With optPBE-vdW, we obtain for NbRh(010) surface (P21/m, No. 11) (11.4 Å film) (remark: doubtful: it includes the strain energy of another functional's geometry) a surface energy of 2.4 J/m2.